beta-LiPb (Pm-3m), neutral Pb-on-Li antisite, 32-atom cell; r²SCAN+rVV10; DOS near E_F (about ±0.4 eV): 0.317 states/eV per atom
Sc2TeS (R3m), neutral sulfur-on-tellurium antisite, 28-atom cell; hybrid DFT (HSE06) (remark: doubtful: the average over energy may be far from the value at the Fermi level itself, and can even change the other way); DOS near E_F (about ±0.4 eV): 0.290 states/eV per atom
MnCo2Al (Fm-3m), Cd substituting for Al, 1 in 8; rMS-RPBEl; DOS near E_F (about ±0.4 eV): 0.764 states/eV per atom; spin polarisation near the Fermi level: 36.37 %; net magnetic moment of the simulation cell (spin only): 32.77 μB; maximum site-projected spin moment: 2.904 μB
SnGe7 (tin germanide) (R3); hybrid DFT (HSE06); DOS near E_F (about ±0.4 eV): 0.169 states/eV per atom
TaW4Mo (P21/m), neutral W vacancy (next to 3 Mo and 5 W), 24-atom cell; DFT (PBEsol); DOS near E_F (about ±0.4 eV): 0.606 states/eV per atom
Cu5O8 (copper oxide) (F-43m); DFT (r2SCAN) (remark: doubtful); DOS near E_F (about ±0.4 eV): 0.497 states/eV per atom; spin polarisation near the Fermi level: 87.74 %; G_H: 37.47 GPa; E_VRH: 102.7 GPa; elastic modulus C11: 162.9 GPa; elastic modulus C12: 117.7 GPa
Hf8CN4 (R-3m), S substituting for N (site 2 of 2), 1 in 8; r²SCAN+D3(BJ)-ATM; DOS near E_F (about ±0.4 eV): 0.427 states/eV per atom
W2Mo4RuIr intermetallic (Pmmm); DFT (r2SCAN); DOS near E_F (about ±0.4 eV): 1.006 states/eV per atom; G_H: 124.4 GPa; E_VRH: 328.5 GPa; ν_VRH: 0.320; polycrystalline longitudinal sound velocity: 5.770 km/s; polycrystalline transverse sound velocity: 2.967 km/s
Y3Ga2Ge2 (C2/m); hybrid DFT (HSE06); DOS near E_F (about ±0.4 eV): 0.414 states/eV per atom; G_H: 53.36 GPa; E_VRH: 130.7 GPa; ν_VRH: 0.225; polycrystalline longitudinal sound velocity: 5.044 km/s; polycrystalline transverse sound velocity: 3.006 km/s
Hf2V2C3N (Pmmm), neutral hydrogen interstitial, 32-atom cell; vdW-DF-cx; DOS near E_F (about ±0.4 eV): 0.485 states/eV per atom
B2 TiRu (Pm-3m), La substituting for Ti, 6.25% La; r²SCAN-L; DOS near E_F (about ±0.4 eV): 0.379 states/eV per atom
Ta3MoS7Se (R3m), neutral N interstitial, 36-atom cell; TASK; DOS near E_F (about ±0.4 eV): 0.324 states/eV per atom